According to HSE06 hybrid DFT, a nitrogen atom occupying an oxygen lattice site (N_O) (site 1 of 3) in YCrO4F [C2/m] (1 in 16) has an a of 9.262 Å, a cell length b of 7.137 Å, a unit-cell parameter c of 6.647 Å, a mean distance between the dopant and the closest atom of 1.642 Å and an atomic volume change ΔΩ/Ω_0 of 0.733 %.

According to r2SCAN meta-GGA, Nb3N2 [R-3c] has an a of 5.262 Å and a unit-cell parameter c of 15.55 Å.

According to r2SCAN meta-GGA, a rubidium atom occupying a strontium lattice site (Rb_Sr) (site 2 of 3) in Sr3Mn2FeO9 [P3m1] (1 in 9) has an a of 5.391 Å, a unit-cell parameter c of 6.605 Å, an average bond length at the dopant site (12 nearest neighbors) of 2.774 Å and an atomic volume change ΔΩ/Ω_0 of 0.379 %.

At the r2SCAN meta-GGA level, a copper atom occupying a nickel lattice site (Cu_Ni) in CaNi2Zn3 [P6/mmm] (1 in 12) shows an a of 8.937 Å, a unit-cell parameter c of 4.024 Å, an average bond length at the dopant site (6 nearest neighbors) of 2.490 Å and an atomic volume change ΔΩ/Ω_0 of 0.472 %.

At the r2SCAN meta-GGA level, a phosphorus atom occupying a selenium lattice site (P_Se) in Rb2Cd2OSe2 [C2/m] (1 in 8) shows an a of 13.28 Å, a cell length b of 4.328 Å, a unit-cell parameter c of 7.832 Å, an average bond length at the dopant site (3 nearest neighbors) of 2.568 Å and an atomic volume change ΔΩ/Ω_0 of 0.074 %.

At the r2SCAN meta-GGA level, an aluminum atom occupying a silicon lattice site (Al_Si) (next to 2 Ni) in HfPt2NiSi4 [Pm] (1 in 16) shows an a of 5.437 Å, a cell length b of 3.728 Å, a unit-cell parameter c of 5.899 Å, an average bond length at the dopant site (2 nearest neighbors) of 2.306 Å and an atomic volume change ΔΩ/Ω_0 of -0.129 %.

At the r2SCAN meta-GGA level, Y2ZnSb4 [P-4m2] shows an a of 4.283 Å and a unit-cell parameter c of 10.07 Å.

According to r2SCAN meta-GGA, LaIrAl6 [P4/mmm] has an a of 4.291 Å and a unit-cell parameter c of 8.425 Å.

According to r2SCAN meta-GGA, Zr3PtNi2Zn3 [P-62m] has an a of 6.956 Å, a unit-cell parameter c of 3.461 Å, a volumetric mass density of 8.959 g/cm3, a mean nearest-neighbour (NN) spacing of 2.614 Å and a minimum interatomic distance of 2.551 Å.

At the r2SCAN meta-GGA level, Br substituting for Se in ScSe [P-6m2] (1 in 18) shows an a of 3.662 Å, a unit-cell parameter c of 3.559 Å, an average bond length at the dopant site (6 nearest neighbors) of 2.846 Å and an atomic volume change ΔΩ/Ω_0 of 0.159 %.

At the r2SCAN meta-GGA level, an indium atom occupying a calcium lattice site (In_Ca) (8-fold site) in Ca4IrO6 [R-3c] (1 in 16) shows an a of 9.373 Å, a unit-cell parameter c of 11.10 Å, an average bond length at the dopant site (8 nearest neighbors) of 2.457 Å and an atomic volume change ΔΩ/Ω_0 of -0.060 %.

At the r2SCAN meta-GGA level, a lithium atom occupying a cadmium lattice site (Li_Cd) in Sr2PbO4-type Cd2SnO4 (1 in 8) shows an a of 5.547 Å, a cell length b of 9.897 Å, a unit-cell parameter c of 3.182 Å, an average bond length at the dopant site (6 nearest neighbors) of 2.312 Å and an atomic volume change ΔΩ/Ω_0 of -1.653 %.

According to r2SCAN meta-GGA, Ru3CoNi2Al6 [I4/mmm] has an a of 4.126 Å and a unit-cell parameter c of 17.50 Å.

At the r2SCAN meta-GGA level, Au substituting for Ga in wurtzite GaN [P63mc] (1 in 18) shows an a of 3.206 Å, a unit-cell parameter c of 5.211 Å, an average bond length at the dopant site (4 nearest neighbors) of 2.174 Å and an atomic volume change ΔΩ/Ω_0 of 1.960 %.

At the r2SCAN meta-GGA level, Cd substituting for Au in LaPdAuIn [R3m] (1 in 8) shows an a of 4.766 Å, a unit-cell parameter c of 14.26 Å, an average bond length at the dopant site (10 nearest neighbors) of 3.132 Å and an atomic volume change ΔΩ/Ω_0 of 0.932 %.

At the r2SCAN meta-GGA level, Bi substituting for Se (site 1 of 5) in Mg2Cd3Se5 [Cm] (1 in 15) shows an a of 14.39 Å, a cell length b of 4.249 Å, a unit-cell parameter c of 10.64 Å, an average bond length at the dopant site (4 nearest neighbors) of 2.850 Å and an atomic volume change ΔΩ/Ω_0 of 1.985 %.